Task: estimate the r2SCAN ΔSCF on r2SCAN+rVV10 geometries result for a C atom (in C6H15InN; bonded to 3 H and N; one of 2 alike) of reacted (3-dimethylaminopropyl)dimethylindium (split into C6H15InN (on O) and CH3 (on In)) on bare a-InGaZnO4 (coverage = 0.86/nm2) (remark: not checked against measurements; one small patch, and a learned potential made the glass; other products may be lower).
Answer: core-level C 1s binding-energy shift (relative to C bonded to 3 H and N in gaseous InMe2(dmp)) 0.03 eV, initial-state part of the C 1s shift (relative to C bonded to 3 H and N in gaseous InMe2(dmp)) 0.98 eV and final-state (screening) part of the C 1s shift (relative to C bonded to 3 H and N in gaseous InMe2(dmp)) -0.95 eV

Task: estimate the rev-vdW-DF2//r2SCAN+rVV10 result for tricarbonyl(trimethylenemethane)ruthenium adsorbed on a full inhibitor layer of (dimethylamino)trimethylsilane (bound by SiMe3(NMe2) + H* → SiC3H9* + C2H7N; 3.9 per nm²), less one molecule per cell, on amorphous Ta2O5 surface with an OH density of 4.7 nm⁻² (surface cell area 1.27 nm²) (remark: not checked against measurements; one patch of a glass that a learned potential made; the slab has a lower form).
Answer: molecular adsorption energy (negative if bound) -0.47 eV

Task: estimate the rev-vdW-DF2 result for the reaction Ru(C6H6)(chd)* + O* → Ru(cyclo[CCHCHCHCHCH])(chd)* + OH* on Ru(0001) precovered with 5.0 O per nm² (1.59 nm² cell, chd: 1,3-cyclohexadiene) (remark: this method missed its lab check on clean surfaces' barriers; the barrier may be too high, as the path starts above the reactants' lowest state; a lower path, on which other bonds change too, may exist; the clean surface's cell may differ in width).
Answer: energy of the transition state less that on the clean surface, both relative to the gas 0.92 eV

Q: What does r2SCAN+rVV10 give for the clean (100) surface of MgO following HCl adsorption to a coverage of 0.7 molecules/nm² (1.41 nm² supercell) (remark: from a provisional projection)?
A: The mean H-O ICOHP (added H bonded to 1 O) is -8.71 eV and the mean H-O bond order ICOBI (added H bonded to 1 O) is 0.67.

Task: estimate the HSE06 (partly with r2SCAN force constants) + T-matrix and Boltzmann transport result for the K_Si defect in 3C-carborundum [#216] (net charge: +1, unpaired electrons: 2, free-carrier scattering omitted) (remark: the same calculation in r2SCAN missed its lab check on dopants that give free carriers; the defect's scattering is probably a little low; leaves out scattering by the defect's spin or reorientation; may not be converged in the phonon mesh; rough, as it's largely extrapolated to long waves).
Answer: lattice thermal conductivity at 300 K (1e21 defects/cm³) 71.8 W/(m K)

Task: estimate the HSE06 on r2SCAN geometries result for 90° Shockley partial dislocation with an O interstitial in Si (elemental silicon) [#227] (Burgers vector 1/6⟨112⟩, line along ⟨110⟩, glide plane (111), core structure: glide set, with the double-period reconstruction, one defect per 15.4 Å of line) (remark: not checked against measurements).
Answer: most stable charge state (at the core, Fermi level at mid-gap) 0.00 e and most stable charge state (in the bulk, Fermi level at mid-gap) 0.00 e

Q: What does r2SCAN+rVV10 give for pseudomorphic Os on 1L-WS2 (remark: this method missed its lab check on wetting)?
A: The energy per atom to add monolayer 1 from the unstrained bulk metal (negative if it wets) is 4.04 eV, the energy per atom to add monolayer 2 from the unstrained bulk metal is 0.73 eV, the energy per atom to add monolayer 3 from the unstrained bulk metal is 0.93 eV, the change in surface energy from the first monolayer, against the bulk metal is 7.44 J/m² and the binding energy per atom of the first monolayer against free atoms (positive if bound) is 4.52 eV.

Q: What does transition-state theory on rev-vdW-DF2//r2SCAN+rVV10 give for the reaction O-H* + Mo(PhEt)2 → O-Mo(PhEt)(PhEt·H)* (Mo(PhEt)2 = bis(ethylbenzene)molybdenum) at a full inhibitor layer of trimethoxy(propyl)silane (bound by Si(nPr)(OMe)3 + H* → SiC5H13O2* + CH4O; 2.8 per nm²) on amorphous SiO2 surface with an OH density of 4.1 nm⁻² (lateral cell area 1.45 nm², under 10 Pa of gas) (remark: not checked against measurements; an unconfirmed saddle; one patch of a glass that a learned potential made; the slab has a lower form; with estimated vibrations)?
A: The log10 of the rate constant of the reaction from the adsorbed state in s⁻¹ (250 °C) is -27.8.

Q: What does scalar-relativistic PBE0 give for an isolated pair of neutral Sc and Ag atoms (lowest electronic state found, relative to the separate atoms) (remark: not checked against measurements)?
A: The interaction energy (1.2 Å apart) is 52.41 eV, the interaction energy (1.3 Å apart) is 34.27 eV, the interaction energy (1.4 Å apart) is 22.39 eV, the interaction energy (1.5 Å apart) is 14.49 eV, the interaction energy (1.6 Å apart) is 9.318 eV and the interaction energy (1.8 Å apart) is 3.594 eV.

Task: estimate the harmonic transition-state theory on RPBE//rev-vdW-DF2 result for the O-transfer step from adsorbed WO2I to the W(110) surface, WO2I* → WOI* + O* (remark: the saddle has no imaginary mode on a rigid slab).
Answer: log10 of the forward rate constant in s⁻¹ (200 °C) 7.7, log10 of the forward rate constant in s⁻¹ (300 °C) 8.5, log10 of the forward rate constant in s⁻¹ (400 °C) 9.1 and log10 of the backward rate constant in s⁻¹ (300 °C, per site at unit coverages) -0.8

Q: What does r2SCAN ΔSCF on r2SCAN+rVV10 geometries give for a C atom (in C7H11HfN; bonded to 3 H and N; one of 2 alike) of the adsorbed product of the step O-H* + O-Hf(C5H5)(NMe2)2* → (O)2Hf(C5H5)(NMe2)* + HNMe2 (earlier: HfCp(NMe2)3 binds at O-H and loses NMe2 as HNMe2) on hydroxylated (-111) surface of monoclinic HfO2 with 2.3 terminal and 2.3 bridging OH groups per nm² (coverage = 0.76/nm2) (remark: not checked against measurements; the product may have lower forms)?
A: The core-level C 1s binding-energy shift (relative to C bonded to 3 H and N in gaseous HfCp(NMe2)3) is -0.39 eV, the initial-state part of the C 1s shift (relative to C bonded to 3 H and N in gaseous HfCp(NMe2)3) is 0.60 eV and the final-state (screening) part of the C 1s shift (relative to C bonded to 3 H and N in gaseous HfCp(NMe2)3) is -0.99 eV.

Q: What does DFT (PBEsol) give for the [010] step on the (100) surface of Ir (iridium) [#225] (8-fold coordinated Ir atom (neighbors within 3.25 Å) on the stepped (301) surface with 5.8 Å wide terraces and unreconstructed single-layer steps)?
A: The outward displacement from the bulk site (normal to the vicinal surface) is -0.11 Å, the mean change in its bond lengths from the bulk is -1.7 % and the centre of its occupied d states (relative to the Fermi level) is -3.03 eV.

Q: What does transition-state theory with Eckart tunneling on PW6B95-D3(BJ)//ωB97X-D3(BJ) give for the reaction NbI5(g) + SiH4(g) → Nb(SiH3)I4(g) + HI(g) (remark: not checked against measurements)?
A: The log10 of the rate constant in cm³ molecule⁻¹ s⁻¹ (100 °C, high-pressure limit) is -25.8, the log10 of the rate constant in cm³ molecule⁻¹ s⁻¹ (200 °C, high-pressure limit) is -23.2, the log10 of the rate constant in cm³ molecule⁻¹ s⁻¹ (300 °C, high-pressure limit) is -21.4 and the log10 of the rate constant in cm³ molecule⁻¹ s⁻¹ (400 °C, high-pressure limit) is -20.2.

Q: What does DFT (r2SCAN) give for interstitial Ni in amorphous Al2O3 (charge state +3, averaged over the lowest-energy site in each cell) (remark: a learned potential made the glass; charge or spin leaves the guest in some cells; an electronic state is unsure)?
A: The Bader charge of Ni is 1.38 e and the net spin moment is 1 μB.

Task: estimate the r2SCAN+rVV10 result for layered hexagonal (held flat) Al0.67Sc0.33N with Be on 12.5% of the cation sites and compensating vacancies on 4.17% of the N sites (stress-free, one quasi-random Al26Sc16Be6N46 cell).
Answer: effective coordination number of N 4.2 and mean bond length of N 1.969 Å

Task: estimate the DD-RSH-CAM result for Mo on Nb's site in B-Nb2O5 [C2/c].
Answer: zero phonon line (hole capture at charge 0) 3.29 eV, relaxation energy (hole capture at charge 0) 1.22 eV, mean phonon energy (hole capture at charge 0) 84 meV, lower bound on the Huang Rhys factor (hole capture at charge 0) 14.7, classical barrier to nonradiative capture (hole capture at charge 0) 0.87 eV and emission peak if radiative (hole capture at charge 0) 2.07 eV